DFT results

Crystal, Space group, Case, Method, Result
Sc₂HfCu, -, "(110)-oriented film, about 9 Å thick, orientation given in the ordered crystal's axes, with silver in place of the outermost copper", HSE06, density of states N(E) averaged over approximately EF ± 0.2 eV 0.886 states/eV per atom
tetragonal SrCo₂C₂, "I4/mmm, #139", "Mn_Co, 1/10 substitution", AM05, density of states N(E) averaged over approximately EF ± 0.4 eV 0.362 states/eV per atom